First-principles data

| Formula | Space group | Case | Theory | Remark | Result |
|---|---|---|---|---|---|
| TaW3 | P4/mmm | - | EAM (force field) | without LO-TO splitting | highest optical phonon frequency at Γ 219 1/cm |
| NbVB4 | Pmma | 2 + 2 superlattice | DFT-r2SCAN | - | mean separation ⟨d⟩ between vanadium and its 12 closest neighbors 2.360 angstrom |
| V2SnPtS8 | P3m1 | - | r2SCAN+rVV10 | - | lowest q = 0 optical phonon frequency ν_opt (minus sign if imaginary) -132.9 1/cm |
| monoclinic La3Tl3S3TeSe2 | No. 8 | - | MACE-MPA-0 (machine-learned potential) | - | atomic volume 32.4 Å3/atom |
| Ge5SSe3Te | R3m | - | DFT-PBEsol | - | directionally averaged hole effective mass (harmonic mean) 0.204 m_0; Voigt–Reuss–Hill shear modulus 32.47 GPa; modulus of elasticity (Hill average) 79.67 GPa; stiffness matrix element C11 116.5 GPa; stiffness matrix element C12 26.14 GPa |
| orthorhombic Ba3SSe2 | No. 71 | - | DFT-PBEsol | - | directionally averaged hole effective mass (harmonic mean) 0.468 m_0; Voigt–Reuss–Hill shear modulus 24.13 GPa; modulus of elasticity (Hill average) 60.75 GPa; Poisson's ratio (Hill) 0.259; polycrystalline longitudinal sound velocity 3.898 km/s |
| tetragonal Au2InGaTe4 | No. 121 | - | MACE-MPA-0 (machine-learned potential) | - | stiffness matrix element C44 15.62 GPa; Poisson's ratio (Hill) 0.377; polycrystalline longitudinal sound velocity 2.906 km/s; aggregate shear-wave velocity VS 1.292 km/s; Debye characteristic temperature from elastic data 135.6 K |
| hexagonal Cu3Ag3Al2 | No. 189 | - | DFT-PBEsol | - | formation enthalpy -0.09 eV atom⁻¹ |